DFT results

When monoclinic C7H3Cl2N (No. 12) is calculated with r2SCAN+rVV10, the effective mass of electrons is 5.30 m0.